DFT results

r²SCAN run on BAs (110) with a NbGe2 overlayer finished: interface energy = 1.47 J/m²
dielectric-dependent PBE0 run on film of a-Ga0.7Y0.3O1.5 on 4H-SiC (remark: a learned potential made the glass) finished: computed insulator gap = 5.211 eV
r²SCAN run on NiSi(010) film on Si(001) substrate, W on the Ni site at the interface, 0.84×10¹⁴ atoms/cm² (remark: an idealized interface; this method failed its lab check) finished: segregation energy (from the interior of NiSi) = -0.48 eV, shift of the electron barrier (doped less clean) = 0.03 eV
r²SCAN+rVV10 run on bcc Li (110)/rhombohedral CaMgC2O6 (10-14) finished: shortest distance across = 1.95 Å, interface dipole = 1.21 eV
r²SCAN with hybrid band edges run on amorphous Y1O1.09N0.27 on Si (remark: a learned potential made the glass; this method failed its lab check) finished: electron barrier = 1.18 eV, hole barrier = 1.503 eV
r²SCAN+rVV10 with HSE06 band edges run on orthorhombic LaGaO3 (110)/α-Cr2O3 (01-12) stack finished: valence offset (film less substrate) = -1.42 eV, conduction offset (film less substrate) = -0.46 eV
r²SCAN run on film of a-BeO on Ge (remark: a learned potential made the glass; this method failed its lab check) finished: insulator density = 2.383 g/cm³, insulator's optical permittivity = 2.650
r²SCAN with HSE06 band edges run on Ta on CdS(0001) (remark: this method failed a lab check: a barrier's change between two contacts on one III–V crystal; this method failed a lab check: a barrier's change between two nitrides or other such compounds on Si or Ge) finished: electron barrier = 0.02 eV, hole barrier = 2.14 eV
r²SCAN+rVV10 run on cubic LaPb3 (100)/cubic MnS (100) (remark: this method failed a lab check: work of separation) finished: work of separation = 0.83 J/m²
HSE06 with spin–orbit coupling run on InAs1−xSbx (x = 0.625)–CdxMg1−xTe (x = 0.0625) heterointerface (substrate: InAs0.375Sb0.625(110)) (remark: a layer has next to no gap; this method failed a lab check: barrier for electrons) finished: electron barrier from the first layer into the second = 1.625 eV
r²SCAN with HSE06's opening run on amorphous SiO2/largely crystalline HfO2 with an oxide layer of 50% Nb and 50% Tb (remark: a learned potential made the glass; 4f levels left out) finished: computed slab gap = 4.361 eV
dielectric-dependent PBE0 run on film of a-Hf0.9Mg0.1O1.9 on GaN (remark: a learned potential made the glass) finished: computed insulator gap = 5.991 eV
r²SCAN+rVV10 with HSE06 band edges run on cubic ZnSe (110)/cubic ZnS (110) stack finished: valence offset (film less substrate) = 0.70 eV
r²SCAN run on InGaP2 (110) with a Pt2Si overlayer finished: interface energy = 0.68 J/m²
r²SCAN with HSE06 band edges run on β-Ga2O3 (001) with a Ca2N overlayer (remark: this method failed its lab check) finished: electron barrier = -0.05 eV, hole barrier = 4.24 eV
r²SCAN+rVV10 run on Pna21 MgSiN2(010) on P41212 TeO2(100) finished: work of separation = 1.53 J/m², shortest distance across = 1.69 Å, interface dipole = 0.51 eV
r²SCAN with hybrid band edges run on film of a-Ga0.5Si0.5O1.27N0.32 on 4H-SiC (remark: a learned potential made the glass; this method failed a lab check: barrier for electrons) finished: electron barrier = 0.319 eV
HSE06 run on TiSi(101) film on Si(001) substrate, Mo on the Ti site at the interface, 1.69×10¹⁴ atoms/cm² (remark: an idealized interface; the same calculation in r2SCAN failed its lab check) finished: energy relative to the main interface site (in place of Ti, in the second atomic layer of TiSi) = 0.00 eV, energy relative to the main interface site (in place of Ti, in the interior of TiSi) = 0.17 eV
r²SCAN run on Si (100) with a CaSi overlayer finished: interface energy = 0.58 J/m²
r²SCAN+rVV10 run on bilayer of NbS2 (remark: this method failed a lab check: work of separation) finished: work of separation = 0.367 J/m²
HSE06 run on Si incorporated on Al or In sites at the In0.5Al0.5As/InP(001) heterojunction interface, 1.43×10¹⁴ atoms/cm² finished: segregation energy (from the interior of InP) = -0.06 eV, segregation energy (from the interior of In0.5Al0.5As) = -0.22 eV, partition energy (inside In0.5Al0.5As less inside InP) = 0.16 eV
r²SCAN+rVV10 with HSE06 band edges run on Pm-3n Cr3Si(100) on P43212 ZnP2(001) (remark: this method failed a lab check: a barrier's change between two metals on one substrate) finished: electron barrier = 0.96 eV, hole barrier = 1.16 eV
r²SCAN run on crystalline Mo3VN4 on amorphous ZrO2 with 2 O/nm² between them (remark: a learned potential made the glass; this method failed its lab check) finished: effective work function = 4.443 eV
r²SCAN+rVV10 run on cubic TaN (100)/tetragonal CuAlSe2 (110) finished: shortest distance across = 1.83 Å, interface dipole = -1.66 eV
r²SCAN run on Si (100) with a ZrSi2 overlayer, with segregated Ba finished: interface energy = 1.02 J/m²
r²SCAN+rVV10 with HSE06 band edges run on layered antiperovskite Na4OI2 (001)/rhombohedral MgCN2 (01-12) stack finished: valence offset (film less substrate) = 1.08 eV, conduction offset (film less substrate) = -0.22 eV
r²SCAN run on AlN (0001) with a ZrGa2 overlayer finished: interface energy = 2.02 J/m²
r²SCAN+rVV10 run on Sb2Te2Se/HfS3 heterobilayer finished: binding energy = 15.78 meV/Å², spacing = 3.537 Å, interface dipole = -0.009 eV
r²SCAN+rVV10 with HSE06 band edges run on orthorhombic HfGeTe4 (010)/cubic AlP (110) stack finished: valence offset (film less substrate) = 0.97 eV, conduction offset (film less substrate) = -0.64 eV
r²SCAN with HSE06 band edges run on SiGe (100) with a LaIr5 overlayer (remark: this method failed its lab check) finished: electron barrier = 0.55 eV, hole barrier = 0.48 eV
r²SCAN run on MgTl on amorphous ZrO2 (remark: a learned potential made the glass) finished: work function of the parted electrode = 3.501 eV, unrelaxed work of separation = 1.635 J/m²
r²SCAN+rVV10 run on L12 VRh3 (100)/hexagonal VB2 (10-12) finished: work of separation = 5.00 J/m², shortest distance across = 2.12 Å, contact potential = 1.17 eV